Computed values

DFT-r2SCAN gives weberite-type Y3TaO7 [C2221] a magnetic moment per atom of 0.00 Bohr magnetons per atom.
r2SCAN+rVV10 gives the Ir2P (110)/Fe3Si (110) interface a work of separation (WoS) of 4.82 J/m2, a shortest interatomic distance across the interface of 2.39 Å and a CPD of 0.319 eV.
DFT-r2SCAN gives Y3CuGeS7 [P63] an enthalpy of formation of -1.68 eV/atom.
r2SCAN+rVV10 with HSE06 band edges predicts that Au (111) on top of LiNbO2 (0001) (remark: this method failed a lab check: a barrier's change between two metals on one substrate) has an electron barrier height of 2.18 eV and a hole barrier height of 0.183 eV.